Simulation summary

aqueous equilibrium [Cu(CN)2(H2O)2]⁻ + CN⁻ ⇌ [Cu(CN)3]²⁻ + 2 H2O, ligand, in any protonation state: cyanide / LC-ωPBE-D3(BJ)/SMD//B3LYP-D4 with no outer waters (remark: the same calculation in ωB97M-V/SMD missed its lab check; the method's mean absolute error on like measurements is 8.8 log units) / log10 of the complex formation constant at 25 °C: 11.6
aqueous-phase ligand substitution [Hg(H2O)6]²⁺ + C3H2O4²⁻ → [Hg(C3H3O4)(OH)(H2O)2] + 3 H2O, ligand, in any protonation state: malonate / ωB97M-V/SMD//B3LYP-D4 with no outer waters (remark: this method missed its lab check; the method's mean absolute error on like measurements is 8.1 log units) / log10 of the complex formation constant at 25 °C: 16.5 / standard Gibbs free energy of reaction at 25 °C: -94.4 kJ/mol
formation of [Co(C2H8N2)(H2O)4]³⁺ from [Co(H2O)6]³⁺ and C2H8N2 in aqueous solution with release of 2 H2O, ligand, in any protonation state: ethylenediamine / PBE0-D3(BJ)/SMD//B3LYP-D4 with 12 explicit outer waters (remark: the same calculation in ωB97M-V/SMD missed its lab check; the method's mean absolute error on like measurements is 2.2 log units; a structure keeps a stray imaginary mode) / log10 of the complex formation constant at 25 °C: 23.4
the aqueous equilibrium [Hg(H2O)6]²⁺ + C2H3O2⁻ ⇌ [Hg(C2H3O2)(H2O)3]⁺ + 3 H2O, ligand, in any protonation state: acetate / ωB97M-V/C-PCM//B3LYP-D4 with no outer waters (remark: the same calculation in ωB97M-V/SMD missed its lab check) / log10 of the complex formation constant at 25 °C: 13.3
aqueous-phase ligand substitution [Ni(H2O)6]²⁺ + C4H5NO4²⁻ → [Ni(C4H5NO4)(H2O)3] + 3 H2O, ligand, in any protonation state: iminodiacetate / PBE0-D3(BJ)/SMD//B3LYP-D4 with 12 explicit outer waters (remark: the same calculation in ωB97M-V/SMD missed its lab check; the method's mean absolute error on like measurements is 2.2 log units; a structure keeps a stray imaginary mode) / log10 of the complex formation constant at 25 °C: 14.7
aqueous equilibrium [HfF4(H2O)2] + F⁻ ⇌ [HfF5(H2O)2]⁻ / ωB97M-V/C-PCM//B3LYP-D4 with no outer waters (remark: the same calculation in ωB97M-V/SMD missed its lab check) / log10 of the complex formation constant at 25 °C: 17.9
ligand exchange reaction [Al(H2O)6]³⁺ + C3H6NO2⁻ → [Al(C3H7NO2)(OH)(H2O)4]²⁺ + H2O in water, ligand, in any protonation state: L-alaninate / r2SCAN-D4/SMD//B3LYP-D4 with no outer waters (remark: the same calculation in ωB97M-V/SMD missed its lab check; the method's mean absolute error on like measurements is 8.8 log units) / log10 of the complex formation constant at 25 °C: 20.3
[Fe(H2O)6]²⁺ + C2H7NO = [Fe(C2H7NO)(H2O)4]²⁺ + 2 H2O (aqueous), ligand, in any protonation state: ethanolamine / ωB97M-V/SMD//B3LYP-D4 with no outer waters (remark: this method missed its lab check; the method's mean absolute error on like measurements is 8.1 log units) / log10 of the complex formation constant at 25 °C: 5.7 / standard Gibbs free energy of reaction at 25 °C: -32.3 kJ/mol
[Fe(C2H7NO)(H2O)5]³⁺ + C2H7NO ⇌ [Fe(C2H8NO)2(OH)2(H2O)2]³⁺ + H2O in water, ligand, in any protonation state: ethanolamine / PBE0-D3(BJ)/SMD//B3LYP-D4 with 12 explicit outer waters (remark: the same calculation in ωB97M-V/SMD missed its lab check; the method's mean absolute error on like measurements is 2.2 log units) / log10 of the complex formation constant at 25 °C: 5.4
aqueous-phase conversion of [Al(H2O)6]³⁺ to [Al(HCO3)(OH)(H2O)4]⁺ by uptake of CO3²⁻ and loss of H2O, ligand, in any protonation state: carbonate / ωB97M-V/SMD//B3LYP-D4 with 12 explicit outer waters (remark: this method missed its lab check; the method's mean absolute error on like measurements is 1.8 log units) / log10 of the complex formation constant at 25 °C: 9.4 / standard Gibbs free energy of reaction at 25 °C: -53.6 kJ/mol
formation of [Pb(HO2)(H2O2)(OH)(H2O)] and 3 H2O from [Pb(HO2)(H2O)5]⁺ and HO2⁻ in aqueous solution, ligand, in any protonation state: peroxide / PBE0-D3(BJ)/SMD//B3LYP-D4 with 12 explicit outer waters (remark: the same calculation in ωB97M-V/SMD missed its lab check; the method's mean absolute error on like measurements is 2.2 log units) / log10 of the complex formation constant at 25 °C: 3.2
[Ru(H2O)6]^2+ + C3H4N2 <=> [Ru(C3H4N2)(H2O)5]^2+ + H2O (aqueous), ligand, in any protonation state: pyrazole / ωB97M-V/SMD//B3LYP-D4 with no outer waters (remark: this method missed its lab check; the method's mean absolute error on like measurements is 8.1 log units) / log10 of the complex formation constant at 25 °C: 8.0 / standard Gibbs free energy of reaction at 25 °C: -45.8 kJ/mol
aqueous-phase ligand substitution [Pb(H2O)6]²⁺ + SO4²⁻ → [Pb(SO4)(H2O)3] + 3 H2O, ligand, in any protonation state: sulfate / r2SCAN-D4/SMD//B3LYP-D4 with 12 explicit outer waters (remark: the same calculation in ωB97M-V/SMD missed its lab check; the method's mean absolute error on like measurements is 1.9 log units) / log10 of the complex formation constant at 25 °C: 3.9
aqueous-phase ligand substitution [ZnF2(H2O)4] + F⁻ → [ZnF3(H2O)2]⁻ + 2 H2O / ωB97M-V/C-PCM//B3LYP-D4 with no outer waters (remark: the same calculation in ωB97M-V/SMD missed its lab check) / log10 of the complex formation constant at 25 °C: 11.3
formation of [Cu(H2NSO3)(H2O)5]⁺ from [Cu(H2O)6]²⁺ and H2NSO3⁻ with release of H2O in aqueous solution, ligand, in any protonation state: sulfamate / r2SCAN-D4/SMD//B3LYP-D4 with no outer waters (remark: the same calculation in ωB97M-V/SMD missed its lab check; the method's mean absolute error on like measurements is 8.8 log units) / log10 of the complex formation constant at 25 °C: 5.5
aqueous equilibrium [Ce(H2O)8]³⁺ + C10H12N2O8⁴⁻ ⇌ [Ce(C10H12N2O8)(H2O)2]⁻ + 6 H2O, ligand, in any protonation state: ethylenediaminetetraacetate / LC-ωPBE-D3(BJ)/SMD//B3LYP-D4 with no outer waters (remark: the same calculation in ωB97M-V/SMD missed its lab check; the method's mean absolute error on like measurements is 8.8 log units) / log10 of the complex formation constant at 25 °C: 46.8
formation of [Ag(C3H4N2)(OH)] and 4 H2O from [Ag(H2O)5]⁺ and C3H3N2⁻ in aqueous solution, ligand, in any protonation state: imidazole / PBE0-D3(BJ)/SMD//B3LYP-D4 with no outer waters (remark: the same calculation in ωB97M-V/SMD missed its lab check; the method's mean absolute error on like measurements is 8.8 log units; a structure keeps a stray imaginary mode) / log10 of the complex formation constant at 25 °C: 16.9
the aqueous equilibrium [Ru(H2O)6]³⁺ + C2H3N3 ⇌ [Ru(C2H3N3)(H2O)5]³⁺ + H2O, ligand, in any protonation state: 1,2,4-triazole / PBE0-D3(BJ)/SMD//B3LYP-D4 with no outer waters (remark: the same calculation in ωB97M-V/SMD missed its lab check; the method's mean absolute error on like measurements is 8.8 log units) / log10 of the complex formation constant at 25 °C: 10.5
reaction of [Cd(H2O)7]²⁺ with C6H4N3⁻ in water to give [Cd(C6H4N3)(H2O)5]⁺ and 2 H2O, ligand, in any protonation state: benzotriazole / ωB97M-V/SMD//B3LYP-D4 with no outer waters (remark: this method missed its lab check; the method's mean absolute error on like measurements is 8.1 log units) / log10 of the complex formation constant at 25 °C: 7.9 / standard Gibbs free energy of reaction at 25 °C: -45.4 kJ/mol
the aqueous equilibrium [Pt(H2O)4]²⁺ + C6H4N3⁻ ⇌ [Pt(C6H5N3)(OH)(H2O)2]⁺ + H2O, ligand, in any protonation state: benzotriazole / ωB97M-V/C-PCM//B3LYP-D4 with no outer waters (remark: the same calculation in ωB97M-V/SMD missed its lab check) / log10 of the complex formation constant at 25 °C: 31.2
the aqueous equilibrium [ScF3(H2O)3] + F⁻ ⇌ [ScF4(H2O)2]⁻ + H2O / DLPNO-CCSD(T)/CBS//B3LYP-D4 plus ωB97M-V/SMD solvation with no outer waters (remark: the same calculation in ωB97M-V/SMD missed its lab check; the method's mean absolute error on like measurements is 9.5 log units) / log10 of the complex formation constant at 25 °C: 16.1
formation of [Zn(H2PO4)2(H2O)3] and 2 H2O from [Zn(H2PO4)(H2O)5]⁺ and H2PO4⁻ in aqueous solution, ligand, in any protonation state: phosphate / ωB97M-V/C-PCM//B3LYP-D4 with no outer waters (remark: the same calculation in ωB97M-V/SMD missed its lab check) / log10 of the complex formation constant at 25 °C: 7.8
the aqueous equilibrium [Co(H2O)6]²⁺ + S2O3²⁻ ⇌ [Co(S2O3)(H2O)5] + H2O, ligand, in any protonation state: thiosulfate / PBE0-D3(BJ)/SMD//B3LYP-D4 with no outer waters (remark: the same calculation in ωB97M-V/SMD missed its lab check; the method's mean absolute error on like measurements is 8.8 log units) / log10 of the complex formation constant at 25 °C: 12.8
ligand exchange reaction [Ga(H2O)6]³⁺ + CN⁻ → [Ga(CN)(H2O)5]²⁺ + H2O in water, ligand, in any protonation state: cyanide / ωB97M-V/SMD//B3LYP-D4 with 12 explicit outer waters plus a DLPNO-CCSD(T) correction found without them (remark: the same calculation in ωB97M-V/SMD missed its lab check; the method's mean absolute error on like measurements is 2.3 log units) / log10 of the complex formation constant at 25 °C: 9.5
[Fe(H2O)6]³⁺ + C6H5N3 ⇌ [Fe(C6H5N3)(H2O)5]³⁺ + H2O in water, ligand, in any protonation state: benzotriazole / LC-ωPBE-D3(BJ)/SMD//B3LYP-D4 with no outer waters (remark: the same calculation in ωB97M-V/SMD missed its lab check; the method's mean absolute error on like measurements is 8.8 log units) / log10 of the complex formation constant at 25 °C: 1.6
formation of [Zn(C7H5O2)(H2O)5]⁺ from [Zn(H2O)6]²⁺ and C7H5O2⁻ with release of H2O in aqueous solution, ligand, in any protonation state: benzoate / ωB97M-V/C-PCM//B3LYP-D4 with no outer waters (remark: the same calculation in ωB97M-V/SMD missed its lab check) / log10 of the complex formation constant at 25 °C: 10.6
reaction of [Zn(H2O)6]²⁺ with C3H6NO2⁻ in water to give [Zn(C3H6NO2)(H2O)4]⁺ and 2 H2O, ligand, in any protonation state: β-alaninate / ωB97M-V/SMD//B3LYP-D4 with 12 explicit outer waters plus a DLPNO-CCSD(T) correction found without them (remark: the same calculation in ωB97M-V/SMD missed its lab check; the method's mean absolute error on like measurements is 2.3 log units) / log10 of the complex formation constant at 25 °C: 6.9
ligand substitution [Ce(H2O)8]³⁺ + C5H7O2⁻ → [Ce(C5H7O2)(H2O)6]²⁺ + 2 H2O in water, ligand, in any protonation state: acetylacetonate / PBE0-D3(BJ)/SMD//B3LYP-D4 with 12 explicit outer waters (remark: the same calculation in ωB97M-V/SMD missed its lab check; the method's mean absolute error on like measurements is 2.2 log units) / log10 of the complex formation constant at 25 °C: 8.1
formation of [Fe(CH3N5)2(OH)2(H2O)2]⁺ from [Fe(CH3N5)(OH)(H2O)4]²⁺ and CH2N5⁻ with release of H2O in aqueous solution, ligand, in any protonation state: 5-aminotetrazolate / PBE0-D3(BJ)/SMD//B3LYP-D4 with 12 explicit outer waters (remark: the same calculation in ωB97M-V/SMD missed its lab check; the method's mean absolute error on like measurements is 2.2 log units) / log10 of the complex formation constant at 25 °C: 1.7
reaction of [Ru(H2O)6]²⁺ with C5H7O2⁻ in water to give [Ru(C5H7O2)(H2O)4]⁺ and 2 H2O, ligand, in any protonation state: acetylacetonate / DLPNO-CCSD(T)/CBS//B3LYP-D4 plus ωB97M-V/SMD solvation with no outer waters (remark: the same calculation in ωB97M-V/SMD missed its lab check; the method's mean absolute error on like measurements is 9.5 log units; a structure keeps a stray imaginary mode) / log10 of the complex formation constant at 25 °C: 20.0
stepwise complex formation reaction [Mg(H2O)6]²⁺ + Cl⁻ ⇌ [MgCl(H2O)5]⁺ + H2O in aqueous medium / ωB97M-V/C-PCM//B3LYP-D4 with no outer waters (remark: the same calculation in ωB97M-V/SMD missed its lab check) / log10 of the complex formation constant at 25 °C: 3.9
the aqueous equilibrium [Ru(H2O)6]³⁺ + C3H4N2 ⇌ [Ru(C3H4N2)(H2O)5]³⁺ + H2O, ligand, in any protonation state: pyrazole / r2SCAN-D4/SMD//B3LYP-D4 with no outer waters (remark: the same calculation in ωB97M-V/SMD missed its lab check; the method's mean absolute error on like measurements is 8.8 log units) / log10 of the complex formation constant at 25 °C: 11.3